Computed values

Calculations on the gas-phase reaction ZnMe(OH) → Zn(OH) + Me with ωB97M(2)//PBE0-D3(BJ) (remark: the same calculation in ωB97M-V missed its lab check) yield a DH_298 (bond dissociation enthalpy) of 321.9 kJ mol⁻¹. With r²SCAN, we obtain for H at the (10-13)[1-210] symmetric tilt grain boundary in hcp Ru (one solute atom per 0.67 nm²) (remark: this method missed its lab check) a segregation energy at the most stable site, relative to an interstitial site in bulk Ru (negative = favorable segregation) of -0.24 eV. With DD-r2SCAN, we obtain for interstitial F in monoclinic ZrO2 (P21/c) (net spin 1 μB at charge 0 and 0 μB at charge -1, in a metastable form at charge 0) (remark: such values missed their lab check) a relaxation energy in charge state 0, from the equilibrium geometry of charge state -1 of 1.44 eV, an electron–phonon coupling strength (Huang–Rhys factor) in charge state 0, from the geometry of charge state -1 of 35, an effective phonon energy at charge 0, 0/-1 configuration coordinate of 36 meV, a relaxation energy in charge state -1, from the equilibrium geometry of charge state 0 of 1.68 eV, an electron–phonon coupling strength (Huang–Rhys factor) in charge state -1, from the geometry of charge state 0 of 39 and an effective phonon energy at charge -1, 0/-1 configuration coordinate of 39 meV. With transition-state theory on rev-vdW-DF2//r2SCAN+rVV10 (no better than guessing on published processes), we obtain for the initial uptake of HfCl4 after the inhibitor bis(dimethylamino)dimethylsilane (100 Pa; a full layer wherever it stays) on amorphous Si₃N₄ (4.3 NH₂ and 4.3 NH per nm²) relative to amorphous SiO₂ (4.1 OH per nm²) (precursor partial pressure 10 Pa) (remark: this method missed its lab check on sticking probabilities; first steps on ideal surfaces, not a film's selectivity; one patch of a glass that a learned potential made; the slab has a lower form; this approach missed its lab check on selectivity; uptake on Si3N4 may be too high; uptake on SiO2 is rough) a log10[uptake rate on Si₃N₄ / uptake rate on SiO₂] at 150 °C of 1.6 and a log10[uptake rate on Si₃N₄ / uptake rate on SiO₂] at 250 °C of 2.2. With r2SCAN ΔSCF on r2SCAN+rVV10 geometries, we obtain for a Sn atom (in C2H6NSn; bonded to N, and to 3 O of the surface) of the adsorbed product of the step O-H* + (O)2Sn(NMe2)2* → (O)3Sn(NMe2)* + HNMe2 (earlier: Sn(NMe2)4 binds at O-H and loses NMe2 as HNMe2, then the grafted group loses NMe2 as HNMe2 to another O-H) on amorphous SiO₂ with a surface OH density of 4.1 nm⁻² (surface coverage 0.69 nm⁻²) (remark: not checked against measurements; one small patch, and a learned potential made the glass; the surface is metastable, as it has a lower form; the product may have lower forms) a core-level Sn 3d5/2 binding-energy shift (relative to Sn bonded to 4 N in gaseous Sn(NMe2)4) of 1.93 eV, an initial-state part of the Sn 3d5/2 shift (relative to Sn bonded to 4 N in gaseous Sn(NMe2)4) of 2.17 eV and a final-state (screening) part of the Sn 3d5/2 shift (relative to Sn bonded to 4 N in gaseous Sn(NMe2)4) of -0.24 eV. Calculations on an isolated pair of neutral H and S atoms (lowest electronic state found, classical scattering by the repulsive part of the potential, by centre-of-mass energy) with scalar-relativistic MP2 (remark: not checked against measurements) yield a transport cross section at 100 eV of 0.737 Å², a transport cross section at 300 eV of 0.285 Å², a transport cross section at 1000 eV of 0.0786 Å² and a transport cross section at 3000 eV of 0.0201 Å². With transition-state theory on r2SCAN+rVV10, we obtain for the reaction O-H* + MoO2Cl2 → O-MoO2Cl* + HCl at a full inhibitor layer of dichlorodimethylsilane (bound by SiMe2Cl2 + H* → SiC2H6Cl* + HCl; 3.6 per nm²), less one molecule per cell, on OH-terminated amorphous Al₂O₃ (7.2 OH nm⁻²) (lateral cell area 1.11 nm², under 10 Pa of gas) (remark: not checked against measurements; one patch of a glass that a learned potential made; the slab has a lower form; with estimated vibrations) a log10 of the net rate per site in s⁻¹ at 250 °C, ignoring competing reactions of -7.7, a log10 of the net rate per site in s⁻¹ at 400 °C, ignoring competing reactions of -6.2 and a log10 of the net rate per site in s⁻¹ at 550 °C, ignoring competing reactions of -5.3. Calculations on La replacing Hf paired with a H interstitial in monoclinic HfO₂ (spin magnetic moments of 1 and 0 μB in charge states +1 and 0, respectively, metastable in charge state 0) with HSE (remark: the host also self-traps holes; from an extrapolated curve; such barriers missed their lab check, and real ones can be far lower) yield a height of the crossing point above the initial-state minimum in the configuration coordinate diagram, hole capture at q = 0 of 0.07 eV and a non-radiative hole-capture barrier by Marcus theory, starting from charge state 0 of 0.10 eV. Calculations on the reaction Hf(N(CH3)2)(NH)* → Hf(N(CH3)2)N* + H* on Hf/N-terminated HfN(100) with RPBE//rev-vdW-DF2 (remark: this method puts whole depositions too far uphill; the program warned about an electronic state) yield a reaction energy E_rxn, non-interacting separate adsorbates of 0.42 eV. With HSE06-D3//r2SCAN+rVV10, we obtain for AlMeCl2 adsorbed on Si(100)-(2×1), with one OH and one H on each dimer, and every OH on the same side of the row (non-dissociative adsorption, θ = 0.85 nm⁻²) (remark: not checked against measurements; counts from the monomer, though the vapour can be largely dimers) an adsorption energy (negative if bound) of -1.88 eV. With GGA-PBEsol, we obtain for bismuth-doped Hf₀.₅Zr₀.₅O₂, monoclinic P21/c polymorph, 18.8% cation-site substitution, 4.69% of O sites vacant as compensation (cell and ions relaxed to zero stress, single Hf₁₃Zr₁₃Bi₆O₆₁ SQS cell) an ε_r^S (static, mean) of 22.1, a smallest principal value of ε_r^S (static) of 19.6, an intermediate principal value of the clamped static dielectric tensor of 22.2 and a highest principal component of the static clamped-strain permittivity of 24.6. With CCSD(T)//ωB97X-D3(BJ), we obtain for gaseous AlS (name: aluminium monosulfide) (remark: not checked against measurements) a VIE of 9.33 eV, an ionization energy (adiabatic) of 9.14 eV, an E(neutral) − E(anion) with both at the neutral equilibrium geometry of 2.63 eV, an adiabatic EA of 2.69 eV and an anion VDE of 2.70 eV.